transition-state theory on optB88-vdW//r2SCAN+rVV10 (no better than guessing on published processes) gives the initial uptake of MoO2Cl2 after the inhibitor (dimethylamino)trimethylsilane (100 Pa; a layer with a one-molecule gap in each cell wherever it stays) on TiN(111) bearing a full monolayer of O on the next N sites, one third of them capped with H, vs. amorphous HfO2 at 6.7 OH/nm² (partial pressure of the precursor: 10 Pa) (remark: r2SCAN+rVV10 missed its lab check on sticking probabilities; first steps on ideal surfaces, not a film's selectivity; one patch of a glass that a learned potential made; the limits are for a further step that takes 1 s or no time; this approach missed its lab check on selectivity; uptake on oxidised TiN is rough) a lower bound on log₁₀(r_TiN,ox/r_HfO2) for oxidized TiN at 250 °C of -1.2 and a log10 of the oxidized-TiN/HfO2 uptake rate ratio, upper limit, at 250 °C of 0.0.